First-principles data

compound; space group; system; theory; force from third-order IFCs as % of that from second-order IFCs at classical thermal displacements; 4ph percentage of the scattering rate of heat-carrying modes; coherence contribution to lattice thermal conductivity in percent
Cs2PdAs2; #63; at a temperature of 300 K; r2SCAN+rVV10; 23; 16; 11
Li4Al3Ge3O12Br; #218; at a temperature of 600 K; r2SCAN; 22; 16; 20
K2NiF4-type SrLaCoO4; #107; at a temperature of 300 K; r2SCAN+U; 14; 6; 4
Ca10(PO4)6S; #147; at a temperature of 300 K; r2SCAN; 13; 25; 49
delafossite CuAlO2; #166; at a temperature of 600 K; r2SCAN; 20; 16; 1
Ho2CuB4O10; #14; at a temperature of 300 K; r2SCAN; 11; 5; 7
CsDyZnTe3; #63; at a temperature of 300 K; r2SCAN+rVV10; 22; 11; 7
MoMn2P12; #15; at a temperature of 300 K; r2SCAN; 12; 2; 1
Dy2Ru2O7; Fd-3m; at 600 K; r2SCAN; 20; 21; 26
CaMgGe2O6; #15; at a temperature of 600 K; r2SCAN; 21; 18; 33
epsilon-NiIn; #191; at a temperature of 600 K; r2SCAN; 27; 15; 7
SrVSeO6; P-31c; at 600 K; r2SCAN; 19; 7; 26
MgCdTeSe; R3m; at 300 K; r2SCAN+rVV10; 23; 24; 1
Ba2ScAlS5; #36; at a temperature of 300 K; r2SCAN+rVV10; 19; 7; 4
Sr6TeSe2S3; #12; at a temperature of 300 K; r2SCAN+rVV10; 18; 7; 3
Sr2Ca3As4; #14; at a temperature of 600 K; r2SCAN+rVV10; 26; 18; 27